1. gaseous CoCl2(PMe3), name: dichloro(trimethylphosphine)cobalt: binary-encounter-Bethe (BEB) theory on Hartree-Fock orbitals with an ωB97M-V threshold (remark: not checked against measurements; its ionization threshold is unsure; Hartree-Fock's electronic state may differ from DFT's) peak electron-impact total ionization cross section (TICS) 20.4 Å², electron energy at the peak of the ionisation cross section 74 eV
2. cubic MgO [Fm$\bar{3}$m], Al$_\text{Mg}$, BTE-RTA, T = 300 K, q = +1, n$_{def}$ = 1e20 cm⁻³, carrier-phonon scattering not included: HSE06 (partly with r2SCAN force constants) + T-matrix and Boltzmann transport (remark: the same calculation in r2SCAN missed its lab check on dopants that give free carriers; the defect's scattering is probably a little low) ν at 50% cumulative κ$_{L}$ 6.1 THz, phonon mean free path (MFP) at which cumulative κ reaches 50% of the total 40 nm
3. gas-phase ion-pair formation e⁻ + FeMe → Fe⁺ + CH3⁻ + e⁻: r2SCAN-D4//ωB97X-D3(BJ) (remark: not checked against measurements; a ground state's spin is unsure) 0 K thermochemical threshold energy 9.98 eV
4. monoclinic HfO$_{2}$ [P2$_{1}$/c], Hf$_\text{i}$, q = 0: r2SCAN Bader charge of one Hf atom 2.8 Å from the defect center 2.37 e, Bader charge of one Hf atom 3.0 Å from the defect center 2.58 e, Bader charge of one O atom 3.0 Å from the defect center -1.37 e, Bader charge of one Hf atom 3.2 Å from the defect center 2.58 e, Bader charge of one O atom 3.2 Å from the defect center -1.36 e, Bader charge of one O atom 3.3 Å from the defect center -1.37 e
5. corundum (Al$_{2}$O$_{3}$), Cu$_\text{i}$, most stable configuration on the diffusion path: HSE06 (remark: not checked against measurements) relaxation volume of the defect with charge +1, electron chemical potential at the VBM 10.7 Å³, relaxation volume at charge +1, Fermi level at the bottom of the conduction band 19.0 Å³
6. wurtzite AlN (0001) film sandwiched between short-circuited LaO-terminated LaNiO$_{3}$(001) electrodes, 8 cation planes thick, cubic perovskite LaNiO3 strained to fit the film, abrupt single-domain model, at the interface that the polarization points away from: r2SCAN+rVV10 (remark: not checked against measurements; an electrode reconstructed) 2D density of N(film)···La(electrode) close contacts 21.6 per nm², shortest distance from a film nitrogen atom to an electrode lanthanum atom 2.62 Å, average N(film)–La(electrode) bond length 2.92 Å, 2D density of Al(film)···La(electrode) close contacts 21.6 per nm², shortest distance from a film aluminum atom to an electrode lanthanum atom 3.00 Å, average Al(film)–La(electrode) bond length 3.43 Å
7. Au_6 cluster on the clean Ti-terminated TiN(111) surface, best structure from the search, no reaction with the substrate: r2SCAN+rVV10 (remark: this method missed its lab check; a larger cell may hold a lower, longer shape; the slab's magnetism may be an artefact) binding energy per atom relative to isolated adatoms (positive = bound) 0.12 eV, adatom detachment energy (one atom, final state an isolated adatom) 0.18 eV, excess energy per atom relative to the bulk metal -0.84 eV, per-atom atomization energy of the supported cluster, to free atoms and the bare surface 4.66 eV, fragmentation energy, N → 4 + 2 atoms, both fragments adsorbed 0.17 eV, fragmentation energy, N → 3 + 3 atoms, both fragments adsorbed 0.18 eV
8. gas-phase dissociative electron attachment e⁻ + TiCpMe2 → TiCpMe⁻ + CH3: r2SCAN-D4//ωB97X-D3(BJ) (remark: not checked against measurements; a ground state's spin is unsure) 0 K thermochemical threshold energy 1.97 eV